Calculated properties

When NbZrGe2As2 [P4mm] is calculated with optB88-vdW, the formation energy per atom is -0.54 eV atom⁻¹.
We ran TPSS on orthorhombic VMoSi [Ima2] (remark: doubtful: it includes the strain energy of another functional's geometry) and found that its formation energy per atom is -0.42 eV atom⁻¹.
When monoclinic KNaZn₃O₄ [Cm] is calculated with r²SCAN, the formation energy per atom is -1.58 eV atom⁻¹.
When orthorhombic Zr₃Mn₃Co₃SiGe₂ [Imm2] is calculated with GGA-PBEsol, the formation energy per atom is -0.39 eV atom⁻¹.
When H2InI5 [P1] is calculated with PBEsol+D3(BJ), the formation energy per atom is -0.72 eV atom⁻¹.
We ran LAK on orthorhombic Zr₂NbSb [Ama2] (remark: doubtful: it includes the strain energy of another functional's geometry) and found that its formation energy per atom is -0.32 eV atom⁻¹.
We ran GGA-PBEsol on orthorhombic Cd₆S₅Se [Pmm2] and found that its formation energy per atom is -0.63 eV atom⁻¹.
We ran PET-OMat-S (machine-learned potential) on cubic Co₄MnFe₃ [Im3̄m] and found that its formation energy per atom is -0.06 eV atom⁻¹.